Simulation summary

With HSE06 ΔSCF on r2SCAN+rVV10 geometries, we obtain for a Mo atom (bonded to 6 C) of intact adsorbed Mo(CO)6 on bare, unpassivated (101) surface of the anatase polymorph of TiO2 (coverage 0.86 per nm²) (remark: not checked against measurements; less sure for a transition metal in a compound) a core-level Mo 3d5/2 binding-energy shift relative to Mo bonded to 6 C in gaseous hexacarbonylmolybdenum of -0.19 eV.

Calculations on the band of the O-H stretch of OH bonded to Hf (one mode per cell) at the reacting site before the step O-H* + GaEt3 → O-GaEt2* + C2H6 on hydroxylated m-HfO2(-111) surface (OH coverage: 2.3 nm⁻² terminal, 2.3 nm⁻² bridging) (1.3 nm² cell) with r2SCAN+rVV10 (remark: such values missed their lab check in r2SCAN+rVV10) yield an ω_harm of 3809 cm^-1, a Morse-estimated fundamental ν_01 of 3623 cm^-1 and a harmonic frequency ω of the deuterated analog (D for H) of 2772 cm^-1.

Calculations on an H atom (neighbours Zn at 1.56 Å (which has 3 O), In at 2.35 Å (6 O); nearest O at 2.66 and 2.67 Å) at interstitial H (charge -1; as H on metal; nearest metals Zn at 1.6 Å, In at 2.4 Å, Ga at 2.9 Å, In at 3.0 Å and In at 3.0 Å) in amorphous In-Ga-Zn oxide (In:Ga:Zn = 4:1:1) with HSE06 on r2SCAN geometries (remark: such values missed their lab check, which had only other elements; a learned potential made the glass; usually not the lowest form at this charge) yield a ²H quadrupole coupling constant C_Q of 0.065 MHz and an EFG tensor asymmetry of 0.21.

Calculations on an O atom (neighbours Ga at 1.88 Å (which has 4 O), In at 2.10 Å (6 O), In at 2.25 Å (5 O), Zn at 2.44 Å (5 O); 3.33 Å from the defect) at an O vacancy (charge +2; the missing O was bonded to 3 In and 1 Ga; nearest metals Ga at 2.0 Å, In at 2.3 Å, In at 2.4 Å, In at 2.9 Å and In at 3.5 Å) in amorphous oxide with a metal composition of In:Ga:Zn = 10:1:1 with HSE06 ΔSCF on r2SCAN geometries (remark: not checked against measurements; a learned potential made the glass; includes a lasting rearrangement of the glass; without the cell's charged background, about 0.2 eV higher per unit of positive charge) yield an O 1s binding energy relative to the average for oxygen in the defect-free film of 0.28 eV.

Calculations on oxygen interstitial near the heterointerface of an amorphous ZrO2 film on amorphous Al2O3 (5.3 Å into the amorphous ZrO2 from interface 1, bonded to 1 O + 2 Zr at charge +2, bonded to 3 Zr at charge -2, Fermi level at the VBM of amorphous ZrO2, against O2 molecules) with r2SCAN (remark: one site in one model; not converged with the cell's size; its depth differs with its charge; not checked against measurements) yield a formation energy, charge state -1 of 2.10 eV and a formation energy, charge state -2 of 2.40 eV.

Calculations on a pair made of substitutional C on the Si site and substitutional Ti on the Si site in β-silicon nitride in P6_3/m, hexagonal (charge +1, spin 1/2, about C1 symmetry, nucleus: Si with 4 N at 1.72 to 1.73 Å, 1.72 Å from the atom with the most spin, the higher in isotropic coupling's size of 2 such) with HSE06 (remark: the isotropic part lacks core polarization) yield a smallest-magnitude principal value of the ²⁹Si hyperfine tensor of 31.1 MHz, an intermediate-magnitude principal value of the ²⁹Si hyperfine tensor of 31.9 MHz and a largest-magnitude principal value of the ²⁹Si hyperfine tensor of 33.1 MHz.

Calculations on niobium trialuminide in I4/mmm, tetragonal (D022 structure, in compression along [100], other stresses relaxed) with r2SCAN (remark: past the first instability in r2SCAN) yield a lateral strain ε_lat parallel to [010] at 12% axial shortening of 5.9 %, a lateral strain ε_lat parallel to [010] at 13% axial shortening of 6.9 % and a lateral strain ε_lat parallel to [010] at 14% axial shortening of 8.4 %.

Calculations on the homogeneous gas-phase protolytic reaction between TiFI3 and HI producing TiI4 and HF with ωB97X-D3(BJ) yield an entropy change of the reaction at 298 K and 1 bar of -23.6 J/(mol K) and a ZPE correction to ΔH_rxn of 6.1 kJ/mol.